According to HSE06 on r2SCAN geometries, ZnSe (F-43m) with Br on 3.12% of the Se sites (6.9×10²⁰ cm⁻³) (periodic array of neutral dopants, at the undoped r2SCAN lattice, no spin-orbit coupling) (remark: this method missed its lab check) has a calculated change in the gap between the host-like VBM and CBM on doping of -0.061 eV.
According to harmonic transition-state theory on r2SCAN+rVV10//rev-vdW-DF2, the reaction Ru(C6H6)(chd)* + O* → Ru(chd)* + cyclo[CH(O)CHCHCHCHCH]* on Ru(10-11) (chd: 1,3-cyclohexadiene) (remark: the same calculation in rev-vdW-DF2 missed its lab check on barriers; only an estimate, as no saddle converged) has a 200 °C forward rate constant per site at unit coverages, log10(k/s⁻¹) of 3.0, a 300 °C forward rate constant per site at unit coverages, log10(k/s⁻¹) of 4.7 and a 400 °C forward rate constant per site at unit coverages, log10(k/s⁻¹) of 6.0.
According to harmonic transition-state theory on r2SCAN+rVV10//rev-vdW-DF2, cyclo[CH(SiH2)CHCHCHCH]* → cyclo[CH(SiH)CHCHCHCH]* + H* on the Si-terminated (110) surface of Mo5Si3 (remark: the same calculation in rev-vdW-DF2 missed its lab check on barriers) has a 200 °C forward rate constant, log10(k/s⁻¹) of 7.1, a 300 °C forward rate constant, log10(k/s⁻¹) of 8.1, a 400 °C forward rate constant, log10(k/s⁻¹) of 8.8 and a lg(k_rev/s⁻¹) at 300 °C, site-normalised, unit coverages of 6.9.
At the optB88-vdW//rev-vdW-DF2 level, the dissociation of adsorbed CH3CH(CH3)OH to adsorbed CH3CH(CH3)O and H on Rh(111) with 1.9 preadsorbed acetylacetonate ligands per nm² (1.57 nm² cell, acac: acetylacetonate) (remark: the same calculation in rev-vdW-DF2 missed its lab check on clean surfaces' barriers; the barrier may be too high, as the path starts above the reactants' lowest state; any barrier to entering the layer is left out) shows a transition-state energy relative to the gas-phase reactant of -0.08 eV.
According to rev-vdW-DF2, adsorbed SiCl4 on tetragonal WSi2(112) (Si termination, 12.1 O/nm² preadsorbed) (A = 1.24 nm²) (remark: this method missed its lab check on clean surfaces; the surface itself rearranges; may include a further rebuilding of the surface) has an adsorbate binding energy (negative = attractive) of -0.47 eV and a weakening of adsorption relative to the clean surface (positive if weaker) of -0.06 eV.
According to r2SCAN+rVV10, an O vacancy near the interface of orthorhombic Hf0.5Zr0.5O2(100) on amorphous SiO2 (1.8 Å into the amorphous SiO2 from interface 1, total charge 0, reaction: Si-Si + HF → Si-F + H-Si) (remark: one path at one site in one model; an end point may not be fully relaxed; may include a change elsewhere in the stack; not checked against measurements) has a forward energy barrier of 1.67 eV.
At the r2SCAN+rVV10 level, the reaction O-Ni(iPr-amd)* + H2O + H2O → O-Ni(OH)* + HiPr-amd + H2O (co-reactant's ligand exchange; following O-H* + Ni(iPr-amd)2 → O-Ni(iPr-amd)* + HiPr-amd; the grafted Ni is bonded to one O and one OH of the surface; iPr-amd = N,N'-diisopropylacetamidinato) on α-cristobalite SiO2(101) with 4.9 single silanols per nm² (1.63 nm² cell) (remark: the reference surface isn't in its lowest form; the reference surface relaxed to a lower form) shows a ΔE_ZPE of the intrinsic activation barrier (adsorbed state → TS) of -0.20 eV, a zero-point vibrational energy (ZPVE) correction to the TS energy, relative to the separated reactants of 0.06 eV, a zero-point correction to the co-adsorption energy of both molecules before reaction of 0.26 eV and a ZPE correction to the reaction energy, separated reactants → separated products of 0.13 eV.
At the HSE06 ΔSCF on r2SCAN+rVV10 geometries level, a surface Ga atom (bonded to 3 O, and to As of the adsorbate; level with the adsorbate-free surface's top heavy atom; one of 2 alike) beside reacted AsH3 (split into AsH2 (on Ga) and H (on O)) on bare β-Ga2O3(010) (coverage 0.73 per nm²) (remark: its lab check passed, but had no case like this; the surface is metastable, as it has a lower form; its calibration, in a metal, may not carry over; other products may be lower) shows an EB(Ga 2p3/2) (adsorbate-free surface E_vac = 0, calibrated to one experimental line) of 1122.92 eV.